When an ordered monolayer of the amine C4H11N (R-NH2 → RNH2*, R = butyl) on bare (110)-oriented NiAl surface is calculated with rev-vdW-DF2 (remark: this kind of calculation missed its lab check), the optimal packing density in terms of energy per molecule, comparing 3.46 and 4.33 is 3.46 molecules/nm².

When the aqueous cleavage of the Si-O bond of Si(CH3)2(OH)-OSiH3 (a cluster model of a low-k organosilicate) by two HF (3 further explicit waters, etchant at 1 mol/L, its parts already together, associative path) is calculated with ωB97M-V/SMD//B3LYP-D4 (remark: this method missed its lab check), the reactant-complex free energy at 25 °C, referenced to the free reactants is 25.8 kJ mol⁻¹, the ΔG‡(TS1) relative to separated reactants (Si–F formation + 4 H transfers, 25 °C) is 73.4 kJ mol⁻¹, the Gibbs free energy of the intermediate (adduct) relative to the separated reactants at 25 °C is 46.3 kJ mol⁻¹, the ΔG_TS2 (Si-O breaking + 2 H transfers, T = 25 °C, relative to the free reactants) is 73.6 kJ mol⁻¹ and the ΔG of the product complex vs. separated reactants (25 °C) is 16.0 kJ mol⁻¹.

We ran hybrid DFT (HSE06) on tungsten on the hafnium site paired with silicon on the hafnium site in baddeleyite-type hafnia (charge -1, spin 1/2, about C1 symmetry, nucleus: O with 1 W at 2.06 Å and 2 Hf at 2.09 to 2.14 Å, 2.06 Å from the atom with the most spin) (remark: may be spin-contaminated) and found that its ¹⁷O isotropic hyperfine coupling constant is 51.1 MHz, its anisotropic part b of the ¹⁷O hyperfine interaction (A∥ = a_iso + 2b) is 6.58 MHz, its ¹⁷O quadrupolar coupling constant CQ is -2.20 MHz, its asymmetry parameter η is 0.33, its ∫(ρ↑ − ρ↓) dV over the atom's Voronoi cell is 0.017 electrons and its s-orbital spin population in the atom's PAW sphere is -0.006 electrons.

When the reaction Ta(CH3C(CH2)(CH3)N)(N(CH3)2)3* → Ta(N(CH3)2)3* + CH3C(CH2)(CH3)N* on N-terminated ε-TaN(10-11) is calculated with optB88-vdW//rev-vdW-DF2 (remark: the same calculation in rev-vdW-DF2 missed its lab check), the ETS − EIS, with the adsorbed reactant as initial state is 1.58 eV.

We ran ωB97M-V//ωB97X-D3(BJ) on the gas-phase dissociation Mo(vtms)(CO)5⁺ → Mo(vtms)(CO)4 + CO⁺ (vtms: vinyltrimethylsilane) (remark: not checked against measurements; far from the other functionals; a structure keeps a stray imaginary mode) and found that its energy of dissociation at 0 K is 8.12 eV.

When the ligand transfer F* + AlCl3 → Cl* + AlFCl2, which hands Cl to a top Mg atom (originally bonded to 5 F) on MgF2 surface with (110) orientation (periodic surface cell, 1.58 nm² in area) is calculated with HSE06-D3(BJ)//r2SCAN+rVV10 (remark: r2SCAN+rVV10 missed its lab check on barriers; no saddle was found; the ligand ends on another atom), the barrier height measured from the adsorbed state is 2.52 eV.

When vanadium on the zirconium site in monoclinic zirconium dioxide (charge -2, spin 3/2, about C1 symmetry, nucleus: Zr with 7 O at 2.03 to 2.28 Å, 3.14 Å from the atom with the most spin) is calculated with r2SCAN on HSE06 geometries, the ∫(ρ↑ − ρ↓) dV over the atom's Voronoi cell is 0.010 electrons.

We ran HSE06 on r2SCAN geometries on a Zn atom (bonded to 4 O; 3.91 Å from the defect) (the higher in coupling of 2 such) at an O vacancy holding two H (charge +2; as one H on metal and a hydroxyl; the missing O was bonded to 4 Zn; nearest metals Zn at 1.9 Å, Zn at 2.0 Å, Zn at 2.4 Å, Zn at 2.7 Å and Zn at 3.5 Å) in amorphous gallium-zinc oxide (1:5 Ga:Zn) (remark: such values missed their lab check; a learned potential made the glass) and found that its nuclear quadrupole coupling constant C_Q of ⁶⁷Zn is 33.8 MHz.